First-principles data

r2SCAN meta-GGA run on Zr₂SiGeO₈ [I-4] finished: energy relative to the composition-weighted average of ZrGeO₄ and ZrSiO₄ in their I41/a forms = 5.735 meV/atom